1. monoclinic InGa2Al3P6 (Cm): PBE mean distance from Ga to its 4 nearest neighbours 2.383 Å, mean distance from In to its 4 nearest neighbours 2.546 Å
2. rhombohedral Ga2NP(11-20) slab (R3m), d_slab = 3.6 Å: SevenNet-l3i5 (machine-learned potential) surface energy 0.3 J/m²
3. tetragonal SrCo2As2(101) slab (I4/mmm), d_slab = 11.3 Å: PBE work function 4.2 eV
4. hexagonal CsCaBr3(10-10) slab (P63/mmc), d_slab = 6.7 Å: PBEsol surface energy 0.1 J/m²
5. tetragonal In2Te5 (I4/m): vdW-DF-C09 elastic Debye temperature 153.7 K
6. tetragonal Sr2GaTaO6 (I4/m), neutral vacancy on the O sublattice (V_{O}) (4-fold site), vs. pure elements, 30 atoms/cell: LAK (remark: doubtful: it includes the strain energy of another functional's geometry) formation energy 6.0 eV
7. rhombohedral CdZn4S4Te(11-20) slab (R3m), d_slab = 4.0 Å: PBE surface energy 0.2 J/m²
8. monoclinic VTaTe4 (P2/m), isolated sheet, number of layers: 2: PBE+D3(BJ) work function 4.5 eV